DFT results

LDA gives BaCaCu4In2 in Pmm2 (remark: doubtful: it includes the strain energy of another functional's geometry) an enthalpy of mixing ΔH<sub>mix</sub> from the Pmma end members CaCu<sub>2</sub>In and BaCu<sub>2</sub>In of 38.17 meV per atom.